Within r2SCAN+rVV10, fcc Pt (111)/cubic MgAg (110), lattice match 4 is found to have a work of separation of 3.35 J/m², a shortest distance across of 2.49 Å and a contact potential of 1.60 eV.